Computed values

## cesium nickel iron oxide (Cs2NiFeO4) (Cmc2_1, #36)
r2SCAN+U results
remark: the magnetic order is undecided
net magnetic moment: 0.25 μB/atom

## rubidium platinum boride (RbPt3B2) (P6/mmm, #191)
r2SCAN results
volume: 15.1 Å³/atom

## cesium mercury telluride (Cs2HgTe2) (Ibam, #72)
PBE results
density: 4.98 g/cm³
energy above competing phases: -73 meV/atom
cohesive energy: 2.09 eV/atom

## AgAlSiO4 (I-4, #82)
PBE results
net magnetic moment: 0.00 μB/atom

## LiAuF4 (C2/m)
r2SCAN results
formation energy: -1.88 eV/atom

## La4Al5Si3H4 (Pmm2, #25), element: H
r2SCAN results
energy above rivals once emptied of H: 3 meV per atom

## titanium tin sulfide (TiSnS3) (Pnma, #62)
PBEsol, quasi-harmonic to first order results
mean linear thermal expansion at 300 K by PBEsol: 17.3 10⁻⁶/K
mean linear thermal expansion from 300 to 1000 K by PBEsol: 17.4 10⁻⁶/K
mean Grüneisen parameter at 300 K by PBEsol: 0.93
thermal pressure coefficient at 300 K by PBEsol: 1.73 MPa/K

## zinc chromium oxide (Zn2CrO4) (Fd-3m, #227)
r2SCAN+U results
net magnetic moment: 0.00 μB/atom

## RbFeSiO4 (P6_3, #173)
r2SCAN+U results
largest atomic moment: 3.82 μB
magnetisation: 0.00 T
lead of parallel spins over the best other order: -9 meV per magnetic atom

## GeIr2Se4 (C2/m, #12)
r2SCAN results
net magnetic moment: 0.00 μB/atom

## BaZn4SiP2 (P4/mmm, #123)
r2SCAN results
energy above competing phases: 84 meV/atom
states at Fermi level: 0.12 per eV per atom

## NFO (Pmma, #51)
r2SCAN+U results
largest atomic moment: 3.92 μB
magnetisation: 0.00 T
lead of parallel spins over the best other order: -173 meV per magnetic atom
observed: NiFe2O4 (Fd-3m): ordered moment 4.73 μB (for Fe, octahedral site, neutron diffraction); NiFe2O4 (spinel, Fd-3m): saturation magnetisation 0.34 T (293 K)